Compound, Symmetry, Method, Remark, Maximum zone-center phonon frequency (no LO-TO splitting) [cm-1]
SbAsO3, P21, r2SCAN+rVV10, without LO-TO splitting, 780
K2Zr(PO4)2, P-3, r2SCAN, without LO-TO splitting, 1187